Compound; Case; Theory; Remark; Change in s-orbital occupation in the atomic sphere relative to the same atom in the defect-free structure
amorphous Ga2O3; "Ga atom (with a share of the trapped electrons; neighbours O at 1.88, 1.88 and 1.97 Å; nearest metal Ga at 2.45 Å; 3.74 Å from the defect) at interstitial H (charge -1; as a hydroxyl; nearest metals Ga at 2.3 Å, Ga at 2.5 Å, Ga at 2.7 Å, Ga at 2.8 Å and Ga at 3.0 Å)"; r²SCAN; "a learned potential made the glass; metals trap two of the electrons; includes a lasting rearrangement of the glass"; 0.09
amorphous InGaZnO4; "Zn atom (with a share of the trapped electrons; neighbours O at 1.94, 2.02 and 2.11 Å; nearest metal Ga at 2.58 Å; 1.56 Å from the defect) at an O vacancy with one H 2.3 Å away (charge -1; as H on metal; the missing O was bonded to 1 In and 2 Ga; the metals nearest to the vacant site are Ga at 1.5 Å, Zn at 1.6 Å, Zn at 2.3 Å, Ga at 2.5 Å and Ga at 3.0 Å)"; r²SCAN; "a learned potential made the glass; metals trap two of the electrons, and in HSE06 such forms are almost never as stable as charge +1"; 0.08
amorphous multicomponent oxide with In, Ga and Zn cations in a mole ratio of 1:3:6; "Zn atom (with a share of the trapped electrons; neighbours O at 1.93, 2.06 and 2.09 Å; nearest metal Ga at 2.47 Å; 1.67 Å from the defect) at an O vacancy holding one H (charge -1; as H on metal; the missing O was bonded to 1 Ga and 3 Zn; nearest metals Zn at 1.7 Å, Ga at 1.8 Å, Zn at 2.1 Å, Zn at 2.1 Å and Ga at 3.4 Å)"; r²SCAN; "a learned potential made the glass; it may ionize in a larger cell; metals trap two of the electrons, and in HSE06 such forms are almost never as stable as charge +1"; 0.07
amorphous Ga-Zn oxide (Ga:Zn = 1:5); "Zn atom (with a share of the trapped electrons; neighbours O at 2.03, 2.04 and 2.08 Å; nearest metal Ga at 2.48 Å; 2.61 Å from the defect) at interstitial H (charge -1; as a hydroxyl; nearest metals Zn at 2.4 Å, Zn at 2.5 Å, Zn at 2.5 Å, Zn at 2.6 Å and Ga at 2.8 Å)"; r²SCAN; "a learned potential made the glass; metals trap two of the electrons, and in HSE06 such forms are almost never as stable as charge +1; includes a lasting rearrangement of the glass"; 0.05
amorphous In-Zn-O with In:Zn = 1:2; "In atom (with a share of the trapped electrons; neighbours O at 2.10, 2.14 and 2.15 Å; nearest metal Zn at 2.64 Å; 2.72 Å from the defect) at interstitial H (charge -1; as a hydroxyl; nearest metals Zn at 2.2 Å, Zn at 2.4 Å, Zn at 2.5 Å, In at 2.7 Å and In at 2.7 Å)"; r²SCAN; "a learned potential made the glass; metals trap two of the electrons, and in HSE06 such forms are almost never as stable as charge +1; includes a lasting rearrangement of the glass"; 0.15
amorphous In-Ga oxide (In:Ga = 1:2); "Ga atom (with a share of the trapped electrons; neighbours O at 1.88, 1.88 and 1.93 Å; nearest metal Ga at 2.78 Å; 1.5 Å from the defect) at an O vacancy (charge 0; the missing O was bonded to 2 In and 2 Ga; nearest metals Ga at 1.5 Å, In at 1.8 Å, In at 2.2 Å, Ga at 2.5 Å and Ga at 3.7 Å)"; r²SCAN; a learned potential made the glass; 0.09
amorphous In-Ga-Zn oxide (In:Ga:Zn = 3:1:1); "In atom (with a share of the trapped electrons; neighbours O at 2.09, 2.10 and 2.11 Å; nearest metal In at 2.74 Å; 2.12 Å from the defect) at an O vacancy (charge 0; the missing O was bonded to 3 In and 1 Zn; nearest metals In at 1.8 Å, In at 2.1 Å, Zn at 2.4 Å, In at 2.4 Å and Ga at 2.9 Å)"; r²SCAN; a learned potential made the glass; 0.10
amorphous In-Zn-O with In:Zn = 1:1; "Zn atom (with a share of the trapped electrons; neighbours O at 1.97, 1.97 and 2.03 Å; nearest metal Zn at 2.77 Å; 1.75 Å from the defect) at an O vacancy with one H 2.3 Å away (charge -1; as H on metal; the missing O was bonded to 1 In and 3 Zn; the metals nearest to the vacant site are In at 1.5 Å, Zn at 1.7 Å, Zn at 1.9 Å, Zn at 2.4 Å and Zn at 3.4 Å)"; r²SCAN; "a learned potential made the glass; it may ionize in a larger cell; metals trap two of the electrons, and in HSE06 such forms are almost never as stable as charge +1"; 0.05